Computed values

compound & symmetry & method & result \\
\hline
Sc₃SbTe₂ & Immm & Eliashberg theory (on r2SCAN's linear response, with PBEsol's spin-orbit correction) & Sommerfeld coefficient γ in r2SCAN, with any correction for spin-orbit coupling 12.36 mJ/(mol K²); superconducting temperature by anisotropic Eliashberg theory in r2SCAN, with any correction for spin-orbit coupling 0.2 K; electron-phonon coupling λ 0.38; superconducting temperature by isotropic Eliashberg theory 0.2 K; London penetration depth without defects in r2SCAN, with any correction for spin-orbit coupling 56 nm; coherence length without defects in r2SCAN, with any correction for spin-orbit coupling 2859 nm \\
Sc₂SbS & Pnma & Eliashberg theory (on r2SCAN's linear response, with PBEsol's spin-orbit correction) & Sommerfeld coefficient γ in r2SCAN, with any correction for spin-orbit coupling 3.90 mJ/(mol K²); superconducting temperature by anisotropic Eliashberg theory in r2SCAN, with any correction for spin-orbit coupling 0.0 K; electron-phonon coupling λ 0.18; superconducting temperature by isotropic Eliashberg theory in r2SCAN, with any correction for spin-orbit coupling 0.0 K; product of λ and the phonons' mean square energy in r2SCAN, with any correction for spin-orbit coupling 111 meV²; logarithmic mean energy of the phonons that couple in r2SCAN, with any correction for spin-orbit coupling 22.1 meV \\